r2SCAN run on BaScF5 (space group C2/c) finished: Sc–F nearest-neighbor distance = 2.05 Å, Ba–F nearest-neighbor distance = 2.65 Å
r2SCAN run on CuAsF₆ (space group P3̄1c, #163) finished: As–F nearest-neighbor distance = 1.77 Å, Cu–F nearest-neighbor distance = 2.16 Å
r2SCAN run on Pd₄Cu₃Al (space group I4/mmm, #139) finished: Pd–Al nearest-neighbor distance = 2.58 Å, Pd–Cu nearest-neighbor distance = 2.58 Å
r2SCAN+rVV10 run on CsAgPaS3 (space group Cmcm) finished: Ag–S nearest-neighbor distance = 2.49 Å, Pa–S nearest-neighbor distance = 2.77 Å, Cs–S nearest-neighbor distance = 3.49 Å